Calculated properties

## gaseous RhBr
r²SCAN-D4//PBE0-D3(BJ) results
remark: spin-orbit coupling is treated only roughly; the program warned about an electronic state
energy of the broken-symmetry singlet relative to the triplet: 36.2 kJ mol⁻¹